DFT results

In the lab, TiO2 (I41/amd) shows a band gap of 3.2 eV (anatase).
Q: What does HSE03 give for anatase TiO2 (space group I41/amd)?
A: The calculated band gap is 3.41 eV.